DFT results

Q: What does r²SCAN with HSE06 band edges give for potassium incorporated on the zinc sublattice in Zn4SeS3 (No. 215) (alloy with ordered site occupancies, growth conditions best suited to forming the defect, μ_K − μ_K(elemental) = -2.18 eV, μ_Zn − μ_Zn(elemental) = -1.56 eV) (remark: not converged with the cell's size; not checked against measurements)?
A: The formation energy E_f of the defect with charge +1 for a Fermi level at the top of the valence band is 2.79 eV, the formation energy E_f of the defect with charge -1 for a Fermi level at the top of the valence band is 3.53 eV and the defect formation energy with EF halfway between the VBM and CBM is 2.01 eV.

Task: estimate the r²SCAN+rVV10 with HSE06 band edges result for interstitial gold in magnesium cadmium telluride Mg3CdTe4 (No. 215) (alloy with ordered site occupancies, growth conditions best suited to forming the defect, μ_Au − μ_Au(elemental) = 0 eV) (remark: a lower state may be missing; not checked against measurements).
Answer: formation energy E_f of the defect with charge +2 for a Fermi level at the top of the valence band 0.32 eV, formation energy E_f of the defect with charge +1 for a Fermi level at the top of the valence band -0.21 eV, formation energy E_f of the defect with charge 0 for a Fermi level at the top of the valence band 1.88 eV, formation energy E_f of the defect with charge -1 for a Fermi level at the top of the valence band 3.73 eV and defect formation energy with EF halfway between the VBM and CBM 1.16 eV

Q: What does r²SCAN with HSE06 band edges give for interstitial carbon in distorted-rutile NbO2 (No. 88) (best-case growth conditions for incorporation, μ_C = 0 eV with the elemental standard state as zero) (remark: a lower state may be missing; not converged with the cell's size; not checked against measurements)?
A: The formation energy E_f of the defect with charge 0 for a Fermi level at the top of the valence band is 3.94 eV.

Task: estimate the r²SCAN with HSE06 band edges + a hydrogenic model with r²SCAN's band mass result for zinc incorporated on the aluminum sublattice in gallium aluminum phosphide Ga3AlP4 (No. 215) (alloy with ordered site occupancies, growth conditions best suited to forming the defect, μ_Zn − μ_Zn(elemental) = -0.2 eV, μ_Al − μ_Al(elemental) = -1.1 eV) (remark: not checked against measurements).
Answer: formation energy E_f of the defect with charge 0 for a Fermi level at the top of the valence band 1.00 eV

Q: What does r²SCAN+rVV10 with HSE06 band edges give for Mn on As's site in alpha-As2Te3 (C2/m) (on the 4i site with 6 Te neighbours at a mean 2.88 Å, in the growth that favours it most, with chemical potentials relative to the elements of -1.32 eV for Mn and 0 eV for As) (remark: not checked against measurements)?
A: The formation energy E_f of the defect with charge +1 for a Fermi level at the top of the valence band is -0.02 eV, the formation energy E_f of the defect with charge 0 for a Fermi level at the top of the valence band is 0.29 eV, the formation energy E_f of the defect with charge -1 for a Fermi level at the top of the valence band is 0.68 eV and the defect formation energy with EF halfway between the VBM and CBM is 0.29 eV.

Q: What does r²SCAN+rVV10 with HSE06 band edges give for Si on S's site in stibnite Sb2S3 (Pnma) (on the 4c site with 3 Sb neighbours at a mean 2.75 Å, in the growth that favours it most, with chemical potentials relative to the elements of -1.19 eV for Si and -0.53 eV for S) (remark: a lower state may be missing; not checked against measurements)?
A: The formation energy E_f of the defect with charge +4 for a Fermi level at the top of the valence band is -2.11 eV and the formation energy E_f of the defect with charge -2 for a Fermi level at the top of the valence band is 5.17 eV.

Task: estimate the r²SCAN+rVV10 with HSE06 band edges result for interstitial silver in Al2SbAs (No. 115) (alloy with ordered site occupancies, growth conditions best suited to forming the defect, μ_Ag − μ_Ag(elemental) = 0 eV) (remark: a lower state may be missing; the defect may not keep this charge in a larger cell; not checked against measurements).
Answer: formation energy E_f of the defect with charge +2 for a Fermi level at the top of the valence band 1.10 eV

Q: What does r²SCAN with HSE06 band edges give for Ga on Mg's site in MgZn3Se4 (P-43m) (an ordered alloy, in the growth that favours it most, with chemical potentials relative to the elements of 0 eV for Ga and -1.56 eV for Mg) (remark: not checked against measurements)?
A: The formation energy E_f of the defect with charge +1 for a Fermi level at the top of the valence band is -1.50 eV, the formation energy E_f of the defect with charge -1 for a Fermi level at the top of the valence band is 3.95 eV and the defect formation energy with EF halfway between the VBM and CBM is -0.18 eV.

Task: estimate the r²SCAN with HSE06 band edges result for potassium incorporated on the yttrium sublattice in rhombohedral YOF (No. 166) (best-case growth conditions for incorporation, μ_K = -2.36 eV and μ_Y = -8.04 eV with the elemental standard states as zero) (remark: not checked against measurements).
Answer: formation energy E_f of the defect with charge +2 for a Fermi level at the top of the valence band 2.56 eV, formation energy E_f of the defect with charge +1 for a Fermi level at the top of the valence band 3.17 eV, formation energy E_f of the defect with charge 0 for a Fermi level at the top of the valence band 4.50 eV, formation energy E_f of the defect with charge -1 for a Fermi level at the top of the valence band 5.70 eV, formation energy E_f of the defect with charge -2 for a Fermi level at the top of the valence band 7.28 eV and defect formation energy with EF halfway between the VBM and CBM 0.64 eV

Q: What does r²SCAN with HSE06 band edges give for rhodium incorporated on the zirconium sublattice in hafnium zirconium oxide HfZrO4 (No. 2) (alloy with ordered site occupancies, growth conditions best suited to forming the defect, μ_Rh − μ_Rh(elemental) = -0.32 eV, μ_Zr − μ_Zr(elemental) = -8.68 eV) (remark: not checked against measurements)?
A: The formation energy E_f of the defect with charge +2 for a Fermi level at the top of the valence band is -0.06 eV, the formation energy E_f of the defect with charge +1 for a Fermi level at the top of the valence band is 0.53 eV, the formation energy E_f of the defect with charge 0 for a Fermi level at the top of the valence band is 1.77 eV, the formation energy E_f of the defect with charge -1 for a Fermi level at the top of the valence band is 3.75 eV, the formation energy E_f of the defect with charge -2 for a Fermi level at the top of the valence band is 7.90 eV and the formation energy E_f of the defect with charge -3 for a Fermi level at the top of the valence band is 11.88 eV.

Q: What does r²SCAN with HSE06 band edges give for potassium incorporated on the magnesium sublattice in magnesium zinc oxide MgZnO2 (No. 26) (alloy with ordered site occupancies, growth conditions best suited to forming the defect, μ_K − μ_K(elemental) = -1.68 eV, μ_Mg − μ_Mg(elemental) = -4.85 eV) (remark: the host itself is unstable; the chemical potentials are unsure; not converged with the cell's size; not checked against measurements)?
A: The formation energy E_f of the defect with charge +1 for a Fermi level at the top of the valence band is 3.09 eV, the formation energy E_f of the defect with charge -1 for a Fermi level at the top of the valence band is 3.76 eV and the defect formation energy with EF halfway between the VBM and CBM is 1.83 eV.

Q: What does r²SCAN with HSE06 band edges give for gold incorporated on the indium sublattice in indium aluminum phosphide InAlP2 (No. 115) (best-case growth conditions for incorporation, μ_Au = -0.06 eV and μ_In = -0.5 eV with the elemental standard states as zero) (remark: not checked against measurements)?
A: The formation energy E_f of the defect with charge +1 for a Fermi level at the top of the valence band is 1.57 eV, the formation energy E_f of the defect with charge 0 for a Fermi level at the top of the valence band is 1.92 eV, the formation energy E_f of the defect with charge -1 for a Fermi level at the top of the valence band is 2.65 eV, the formation energy E_f of the defect with charge -2 for a Fermi level at the top of the valence band is 3.99 eV and the defect formation energy with EF halfway between the VBM and CBM is 1.52 eV.